Simulation summary

According to DFT-r2SCAN, Ni₁₀LaSi₂ [Immm, no. 71] has a number of 5d electrons per lanthanum atom in filled states of 2.6, a centroid of the occupied La 5d PDOS (E_F = 0) of -3.17 eV, a number of 4f electrons per lanthanum atom in filled states of 0.3, a centroid of the occupied La 4f PDOS (E_F = 0) of -1.97 eV, a number of 3d electrons per nickel atom in filled states of 8.9 and a centroid of the occupied Ni 3d PDOS (E_F = 0) of -1.97 eV.
At the DFT-r2SCAN level, RuPbF₆ [P1̄, no. 2] shows a number of 2p electrons per fluorine atom in filled states of 5.5 and a centroid of the occupied F 2p PDOS (E_VBM = 0) of -4.96 eV.
According to DFT-r2SCAN, YSc2MgCu4 [R-3m] has a number of 4d electrons per yttrium atom in filled states of 2.4, a centroid of the occupied Y 4d PDOS (E_F = 0) of -1.98 eV, a number of 3d electrons per scandium atom in filled states of 2.0, a centroid of the occupied Sc 3d PDOS (E_F = 0) of -1.80 eV, a number of 3d electrons per copper atom in filled states of 9.7 and a centroid of the occupied Cu 3d PDOS (E_F = 0) of -3.27 eV.
At the DFT-r2SCAN level, TaZrAs [I4/mmm, no. 139] shows a number of 4p electrons per arsenic atom in filled states of 3.7 and a centroid of the occupied As 4p PDOS (E_F = 0) of -4.79 eV.